Computed values

r²SCAN+U predicts that tetragonal Lu2Mo2O7 (I41/a) has a largest local moment of 1.13 Bohr magnetons, a net magnetization of 0.35 T and a min(E_non-FM) − EFM of 3 meV per magnetic atom.
r²SCAN+U predicts that monoclinic MnFeF5 (C2/c) has a largest local moment of 4.14 Bohr magnetons, a net magnetization of 0.00 T and a min(E_non-FM) − EFM of -86 meV per magnetic atom.
r2SCAN predicts that Sr2Ir2O7 (Fd-3m) has a largest local moment of 0.19 Bohr magnetons, a net magnetization of 0.08 T, an unsigned degree of spin polarisation at EF of 57 % and a min(E_non-FM) − EFM of 7 meV per magnetic atom.
r2SCAN gives cubic NbMnCo2 (Fm-3m) a largest local moment of 3.57 Bohr magnetons, a net magnetization of 1.33 T, an unsigned degree of spin polarisation at EF of 87 % and a min(E_non-FM) − EFM of 100 meV per magnetic atom.